* bare Cu(111), surface Cu atom (bonded to 9 Cu, and to B of the adsorbate; level with the adsorbate-free surface's top heavy atom; one of 2 alike) beside intact adsorbed BCl2, coverage 1.14 per nm²: r2SCAN ΔSCF on r2SCAN+rVV10 geometries (remark: its lab check passed, but had no case like this) Cu 2p3/2 core-electron binding energy (CEBE) from EF on a scale anchored to one measured line 933.02 eV, Cu 2p3/2 CLS relative to the substrate component 0.22 eV, Cu 2p3/2 CLS in the initial-state approximation, relative to the substrate peak 0.32 eV, core-hole screening contribution to the Cu 2p3/2 BE shift relative to the substrate signal -0.10 eV